First-principles data

When Ag2Cr3Hf4Si3O24 [P1] is calculated with r2SCAN meta-GGA (remark: without LO-TO splitting), the highest optical phonon frequency at Γ is 1109 cm⁻¹.

When tetragonal LiBa₄IrW₂O₁₂ [P4/mmm] is calculated with r2SCAN+U (remark: without LO-TO splitting), the highest optical phonon frequency at Γ is 807 cm⁻¹.